Calculated properties

| compound | case | functional | remark | result |
|---|---|---|---|---|
| clean Si-Co-Si trilayer-terminated CoSi2(111) | Cl atom (in Cl3Ta; bonded to Ta, and to Co and Si of the surface) of reacted TaCl5 (split into Cl3Ta (on Co and Si), Cl (on Si) and Cl (on Co and Si)), adsorption density 0.91 nm⁻² | r²SCAN+rVV10 | other products may be lower | bond length Cl-Ta 2.50 Å; bond length Cl-Co (to the surface) 2.32 Å; bond length Cl-Si (to the surface) 2.35 Å; height above the adsorbate-free surface's top heavy atom 1.7 Å |
| bare NiAl(110) | Cl atom (bonded to Ta, and to Al of the surface; one of 4 alike) of intact adsorbed TaCl5, coverage 1.08 per nm² | r²SCAN+rVV10 | - | bond length Cl-Ta 2.44 Å; bond length Cl-Al (to the surface) 2.42 Å; height above the adsorbate-free surface's top heavy atom 2.5 Å |